Simulation summary

Compound, Space group, Case, Method, Compression modulus [GPa]
monoclinic WO₂, -, -, r²SCAN, 301
NiB₂S₂, P6̄m2, no spin, PBE, 141